r²SCAN+rVV10 gives BaSrAg2As2 (P-3m1) a magnitude of the Sr quadrupole coupling constant of 1.48 MHz, a highest NQR transition frequency for Sr of 0.246 MHz, a silver electric field gradient (V<sub>zz</sub>) of 19.6 ×10²¹ V/m², a silver electric field gradient (EFG) asymmetry parameter of 0.00, an arsenic electric field gradient (V<sub>zz</sub>) of -9.74 ×10²¹ V/m² and an arsenic electric field gradient (EFG) asymmetry parameter of 0.00. r²SCAN+rVV10 predicts that C<sub>16</sub>H<sub>30</sub>N<sub>4</sub>O<sub>2</sub>S<sub>2</sub> (P-1) has a magnitude of the S quadrupole coupling constant of 33.4 MHz and a highest NQR transition frequency for S of 19.2 MHz. r2SCAN gives AuRuSr<sub>2</sub>N (P4/mmm) a magnitude of the Ru quadrupole coupling constant of 280 MHz, a highest NQR transition frequency for Ru of 84.0 MHz, a nitrogen electric field gradient (V<sub>zz</sub>) of -5.93 ×10²¹ V/m², a nitrogen electric field gradient (EFG) asymmetry parameter of 0.00, a magnitude of the N quadrupole coupling constant of 2.93 MHz and a highest NQR transition frequency for N of 2.20 MHz. r2SCAN gives AlInBa<sub>2</sub> (Imm2) a magnitude of the Al quadrupole coupling constant of 5.11 MHz and a highest NQR transition frequency for Al of 1.53 MHz. r2SCAN gives GaSr<sub>3</sub>N<sub>3</sub> (P6<sub>3</sub>/m) a magnitude of the Ga quadrupole coupling constant of 79.0 MHz, a highest NQR transition frequency for Ga of 39.5 MHz, a nitrogen electric field gradient (V<sub>zz</sub>) of 3.94 ×10²¹ V/m², a nitrogen electric field gradient (EFG) asymmetry parameter of 0.76, a magnitude of the N quadrupole coupling constant of 1.95 MHz and a highest NQR transition frequency for N of 1.83 MHz. r²SCAN+U predicts that Li2NiMnTi2O8 (C2/m) has a magnitude of the Ni quadrupole coupling constant of 2.10 MHz, a highest NQR transition frequency for Ni of 1.07 MHz, a manganese electric field gradient (V<sub>zz</sub>) of 3.28 ×10²¹ V/m², a manganese electric field gradient (EFG) asymmetry parameter of 0.19, a magnitude of the Mn quadrupole coupling constant of 26.2 MHz and a highest NQR transition frequency for Mn of 7.79 MHz. r2SCAN predicts that Zr3Ti2Au3 (P63/mcm) has a magnitude of the Ti quadrupole coupling constant of 12.6 MHz and a highest NQR transition frequency for Ti of 2.69 MHz. r2SCAN predicts that Ga<sub>2</sub>Ni<sub>4</sub>Sr (I4/mcm) has a magnitude of the Ni quadrupole coupling constant of 9.32 MHz, a highest NQR transition frequency for Ni of 4.77 MHz, a gallium electric field gradient (V<sub>zz</sub>) of 5.84 ×10²¹ V/m², a gallium electric field gradient (EFG) asymmetry parameter of 0.25, a magnitude of the Ga quadrupole coupling constant of 24.1 MHz and a highest NQR transition frequency for Ga of 12.2 MHz. r²SCAN+rVV10 predicts that In<sub>2</sub>ScKCl<sub>6</sub> (R-3) has a magnitude of the Sc quadrupole coupling constant of 1.49 MHz, a highest NQR transition frequency for Sc of 0.320 MHz, an indium electric field gradient (V<sub>zz</sub>) of -2.56 ×10²¹ V/m², an indium electric field gradient (EFG) asymmetry parameter of 0.00, a magnitude of the In quadrupole coupling constant of 47.8 MHz and a highest NQR transition frequency for In of 7.97 MHz. r2SCAN gives Sc2TiSnN (P4/mmm) a magnitude of the N quadrupole coupling constant of 1.02 MHz and a highest NQR transition frequency for N of 0.765 MHz. r²SCAN+rVV10 gives K<sub>3</sub>OCl (Pnma) a magnitude of the Cl quadrupole coupling constant of 0.652 MHz and a highest NQR transition frequency for Cl of 0.327 MHz. r2SCAN gives InCo<sub>2</sub>La<sub>6</sub> (C2/m) a magnitude of the In quadrupole coupling constant of 49.2 MHz and a highest NQR transition frequency for In of 8.02 MHz. r2SCAN predicts that TiTaRh (Cmcm) has a magnitude of the Ta quadrupole coupling constant of 678 MHz, a highest NQR transition frequency for Ta of 141 MHz, a rhodium electric field gradient (V<sub>zz</sub>) of 4.03 ×10²¹ V/m² and a rhodium electric field gradient (EFG) asymmetry parameter of 0.65. r²SCAN+U predicts that La2CrSbO7 (Imma) has a magnitude of the Sb quadrupole coupling constant of 153 MHz and a highest NQR transition frequency for Sb of 45.6 MHz. r2SCAN predicts that Au<sub>6</sub>SrBa<sub>2</sub> (P6/mmm) has a magnitude of the Sr quadrupole coupling constant of 5.72 MHz and a highest NQR transition frequency for Sr of 0.954 MHz. r2SCAN gives LaPdSn4 (Cmcm) a magnitude of the Pd quadrupole coupling constant of 13.4 MHz and a highest NQR transition frequency for Pd of 3.93 MHz. r2SCAN predicts that CuPt<sub>3</sub>Mg<sub>2</sub> (Cmmm) has a magnitude of the Cu quadrupole coupling constant of 8.36 MHz and a highest NQR transition frequency for Cu of 4.38 MHz. r2SCAN gives Mn<sub>5</sub>Mo<sub>2</sub>VB<sub>2</sub> (P4/mbm) a magnitude of the Mo quadrupole coupling constant of 1.91 MHz, a highest NQR transition frequency for Mo of 0.518 MHz, a boron electric field gradient (V<sub>zz</sub>) of -0.47 ×10²¹ V/m², a boron electric field gradient (EFG) asymmetry parameter of 0.33, a magnitude of the B quadrupole coupling constant of 0.462 MHz and a highest NQR transition frequency for B of 0.235 MHz. r²SCAN+rVV10 predicts that C10H10ClCrNO3 (P-1) has a magnitude of the Cr quadrupole coupling constant of 25.4 MHz, a highest NQR transition frequency for Cr of 12.7 MHz, a chlorine electric field gradient (V<sub>zz</sub>) of 15.2 ×10²¹ V/m², a chlorine electric field gradient (EFG) asymmetry parameter of 0.05, a magnitude of the Cl quadrupole coupling constant of 30.1 MHz and a highest NQR transition frequency for Cl of 15.0 MHz. r²SCAN+rVV10 gives InLaSr<sub>2</sub>N (P4/mmm) a magnitude of the La quadrupole coupling constant of 203 MHz, a highest NQR transition frequency for La of 43.6 MHz, an indium electric field gradient (V<sub>zz</sub>) of 16.3 ×10²¹ V/m², an indium electric field gradient (EFG) asymmetry parameter of 0.00, a magnitude of the In quadrupole coupling constant of 304 MHz and a highest NQR transition frequency for In of 50.7 MHz. r2SCAN predicts that Ni<sub>2</sub>MgP (Cmcm) has a magnitude of the Ni quadrupole coupling constant of 6.74 MHz, a highest NQR transition frequency for Ni of 3.48 MHz, a phosphorus electric field gradient (V<sub>zz</sub>) of 2.33 ×10²¹ V/m² and a phosphorus electric field gradient (EFG) asymmetry parameter of 0.90. r2SCAN predicts that CuNi<sub>4</sub>La<sub>2</sub>P<sub>3</sub> (P-4m2) has a magnitude of the Cu quadrupole coupling constant of 18.4 MHz and a highest NQR transition frequency for Cu of 9.22 MHz. r²SCAN+rVV10 gives CaLa2Te3 (P-3m1) a magnitude of the La quadrupole coupling constant of 1.50 MHz and a highest NQR transition frequency for La of 0.321 MHz. r²SCAN+rVV10 predicts that Na2Ni(NH3)2(NH2)4 (I4/m) has a magnitude of the Ni quadrupole coupling constant of 44.7 MHz and a highest NQR transition frequency for Ni of 22.4 MHz. r2SCAN predicts that Zn<sub>2</sub>Mg<sub>3</sub>Ba<sub>2</sub> (C2/m) has a magnitude of the Zn quadrupole coupling constant of 6.61 MHz and a highest NQR transition frequency for Zn of 1.94 MHz. r2SCAN gives SrPdZn2Ge (Imm2) a magnitude of the Pd quadrupole coupling constant of 120 MHz, a highest NQR transition frequency for Pd of 32.6 MHz, a germanium electric field gradient (V<sub>zz</sub>) of 6.07 ×10²¹ V/m², a germanium electric field gradient (EFG) asymmetry parameter of 0.26, a magnitude of the Ge quadrupole coupling constant of 28.8 MHz and a highest NQR transition frequency for Ge of 4.77 MHz. r2SCAN gives SrCu9Ge4 (I4/mcm) a magnitude of the Ge quadrupole coupling constant of 28.8 MHz and a highest NQR transition frequency for Ge of 4.54 MHz. r²SCAN+rVV10 gives C<sub>9</sub>H<sub>9</sub>BrCuN<sub>5</sub> (P-1) a magnitude of the Br quadrupole coupling constant of 142 MHz and a highest NQR transition frequency for Br of 71.6 MHz. r²SCAN+rVV10 gives C<sub>6</sub>H<sub>6</sub>CuIN<sub>2</sub>O (P2<sub>1</sub>/c) a magnitude of the O quadrupole coupling constant of 12.7 MHz, a highest NQR transition frequency for O of 3.56 MHz, an iodine electric field gradient (V<sub>zz</sub>) of 27.3 ×10²¹ V/m², an iodine electric field gradient (EFG) asymmetry parameter of 0.87, a magnitude of the I quadrupole coupling constant of 454 MHz and a highest NQR transition frequency for I of 122 MHz. r2SCAN gives Zn<sub>3</sub>MnLa<sub>2</sub>Ge<sub>4</sub> (P-4m2) a magnitude of the Mn quadrupole coupling constant of 11.9 MHz and a highest NQR transition frequency for Mn of 3.58 MHz. r²SCAN+rVV10 predicts that SrSb2F12 (P-1) has a magnitude of the Sb quadrupole coupling constant of 46.8 MHz and a highest NQR transition frequency for Sb of 13.2 MHz. r²SCAN+rVV10 gives trigonal Th(HPO<sub>3</sub>)<sub>2</sub> (P-3m1) a magnitude of the O quadrupole coupling constant of 5.09 MHz and a highest NQR transition frequency for O of 1.52 MHz.